Formula  Symmetry  System  Theory  Remark  Result
monoclinic hafnium dioxide  P2$_1$/c  Al$_{Hf}$-Va$_{O}$, on the O site with 4 Hf neighbours at a mean 2.20 Å, net spin 0 μB at charge -1 and 1 μB at charge -2  HSE06  the pair isn't bound at some charges  (-1/-2) thermodynamic transition level above the valence band edge 5.61 eV; (-1/-2) thermodynamic transition level below the conduction band edge 0.11 eV
OH-terminated α-cristobalite SiO$_2$(101) with 4.9 single Si-OH groups per nm²  -  band of the antisymmetric deformation of CH3 bonded to C (mixed with the scissor of CH2 bonded to C and N; 2 modes per cell) at the reacting site before the step O-Hf(NEtMe)(OH)2* + H2O → O-Hf(OH)3* + HNEtMe (earlier: Hf(NEtMe)4 binds at O-H and loses NEtMe as HNEtMe, then H2O replaces the grafted group's NEtMe with OH, releasing HNEtMe (twice)), 1.6 nm² cell  PBEsol  such values missed their lab check in r2SCAN+rVV10  intensity-weighted average harmonic wavenumber 1417 1/cm
O2 adsorbed on Ge(110), with one H on each top Ge atom  -  coverage 0.74 per nm², reacted: split into OH (with H from the surface, on Ge) and O (on Ge), 1 O-O bond opened  rev-vdW-DF2//r²SCAN+rVV10  not checked against measurements; other products may be lower  E$_{ads}$ for reactive adsorption from the gas phase (negative if exothermic) -3.18 eV
alpha-aluminium oxide  R$\bar{3}$c  F$_{O}$-Zr$_{Al}$, charge -1, spin 1/2, about C1 symmetry, nucleus: O with 3 Al at 1.81 to 1.98 Å and 1 Zr at 2.15 Å, 2.15 Å from the atom with the most spin  r²SCAN on HSE06 geometries  -  eQV_zz/h at the ¹⁷O nucleus 2.75 MHz; atomic spin population (Voronoi partitioning) 0.050 electrons
clean β-Ga$_2$O$_3$(010) surface  -  ligand transfer O* + TiF4 → O-TiF3* + F*, which hands F to a top Ga atom (originally bonded to 3 O), 1.37 nm² cell  rev-vdW-DF2//r²SCAN+rVV10  not checked against measurements; a higher saddle may lie on the way; the saddle may be that of another motion; the surface is metastable, as it has a lower form  reaction barrier with respect to the adsorbed reactant 0.03 eV; relative energy of the transition state, with the separated reactants as zero -2.44 eV; reverse activation energy 0.09 eV
amorphous In-Ga-Zn oxide (In:Ga:Zn = 1:2:1)  -  In atom (bonded to 5 O; 2.73 Å from the defect) at an O vacancy holding two H (charge +2; as one H on metal and a hydroxyl; the missing O was bonded to 2 In, 1 Ga and 1 Zn; nearest metals Zn at 2.0 Å, In at 2.2 Å, In at 2.3 Å, Ga at 2.5 Å and In at 3.4 Å)  r²SCAN  such values missed their lab check, which had only other elements; a learned potential made the glass  ¹¹⁵In nuclear quadrupole coupling constant (C_Q) 92 MHz; electric-field-gradient (EFG) asymmetry η 0.81
As substituting for Si at the Σ9 (221)[1-10] symmetric tilt grain boundary in diamond-cubic Si  -  substituting for Si 1.6 Å from the boundary plane, charge 0, one solute atom per 1.33 nm²  r²SCAN  not checked against measurements; a carrier is delocalized, so it depends on the cell's size  solute segregation energy, referenced to a substitutional site in bulk Si (negative values favour segregation) 0.00 eV
single S atom inserted into amorphous Ta$_2$N  -  in one cell, at the most stable site, with nearby atoms Ta 2.51, Ta 2.52, Ta 2.52, Ta 2.56, Ta 2.61 Å away, without zero-point energy  PBEsol on rescaled r²SCAN geometries  not checked against measurements; a most stable site has a host atom moved to another place, and a lower one may have been missed; a learned potential made the glass  incorporation energy per atom at the most stable site (triplet S$_2$ gas reference) -3.49 eV
amorphous In-Ga-Zn oxide (In:Ga:Zn = 2:1:3)  -  O atom (neighbours Ga at 1.85 Å (which has 4 O), In at 2.03 Å (4 O), In at 2.18 Å (5 O); 2.21 Å from the defect) at an O vacancy (charge +2; the missing O was bonded to 3 In and 1 Ga; nearest metals In at 2.2 Å, In at 2.3 Å, In at 2.5 Å, Ga at 2.6 Å and Ga at 3.1 Å)  HSE06 ΔSCF on r²SCAN geometries  not checked against measurements; a learned potential made the glass; without the cell's charged background, about 0.2 eV higher per unit of positive charge  O 1s XPS binding energy shift vs. the mean over O atoms in the defect-free film 0.51 eV
pseudomorphic Al0.25Ga0.75As on GaAs(001)  -  Ga atom (bonded to 1 Ga at 2.37 Å and 3 As at 2.48 to 2.50 Å; bonded to the added Ga; 6.3 Å into the Al0.25Ga0.75As from the interface) at Ga on As's site (charge -2; 5.0 Å into the Al0.25Ga0.75As from the interface) in a stack  r²SCAN ΔSCF on HSE06 geometries  atoms' shifts narrowly missed their lab check; one small model of the interface; the alloy is an ordered stand-in  ΔBE (Ga 2p, same atom, with defect minus without) -1.24 eV
the reaction CH3OH* → CH3O* + H* on Mo(110) precovered with 2.9 (CH3)3CN per nm²  -  1.75 nm² cell  r²SCAN+rVV10//rev-vdW-DF2  the same calculation in rev-vdW-DF2 missed its lab check on clean surfaces' barriers; any barrier to entering the layer is left out  saddle-point energy with respect to the gaseous reactant -0.33 eV
surface reaction HfF$_2$(ads) + H(ads) → HfF(ads) + HF(ads) on Si-terminated HfSi(210) (lattice parameters b < c < a)  -  -  optB88-vdW//rev-vdW-DF2  this method puts whole depositions too far uphill  ΔE$_{rxn}$ (species adsorbed separately) 2.39 eV
cubic C (carbon)  Fd$\bar{3}$m  Ir$_{C}$, charge +1  r²SCAN  such values missed their lab check; one k-point can split like atoms by about 0.3 eV  initial-state C 1s core-level binding-energy shift relative to the perfect crystal, averaged over 4 atoms 1.8 Å from the defect center 0.75 eV; initial-state C 1s core-level binding-energy shift relative to the perfect crystal, averaged over 11 atoms 2.6 Å from the defect center 0.90 eV
wurtzite gallium(III) nitride  -  F$_{i}$-H$_{i}$, net spin 0 μB at charge +2 and 1 μB at charge +1  DD-r²SCAN  the same atoms are lower as another defect; it has rearranged away from the named sites  generalized coordinate change ΔQ, charge states +2/+1 7.80 amu^½ Å; largest single-atom relaxation between charge states +2 and +1 1.00 Å
diffusion of the pair of substitutional P and a vacancy on Ni sites along the (011) twin boundary in MnP-type NiSi  -  -  RPBE  not checked against measurements; the defect's lowest form includes an antisite, and might come apart  segregation energy relative to the same defect in bulk NiSi (negative = favourable) -0.54 eV
Mn substituting for Si at the coincidence interface of Si-terminated NiSi2(111) with Ti-terminated TiN(111)  -  one solute atom per 0.88 nm², matched at 7:12 surface cells, rotated by 10.9°, TiN strained by -2.8% and -2.8%  RPBE  not checked against measurements; an idealized interface, with no sites tried inside the TiN; the solute relaxes over 1 Å off that site  min E$_{seg}$ vs. substitutional solute in bulk NiSi$_2$ (E$_{seg}$ < 0: segregation favored) -0.11 eV